Compound	Symmetry	Theory	Result
CuMnSrTe₃	No. 63	r2SCAN+rVV10	absolute value of the spin moment μS at the Mn site (SOC included) 4.25 μB; net spin magnetic moment including spin–orbit interaction 4.17 μB per formula unit
Li₃Rh₄W	No. 139	r²SCAN	product of resistivity and electron mean free path along the least favourable axis 16.4 ×10⁻¹⁶ Ω m²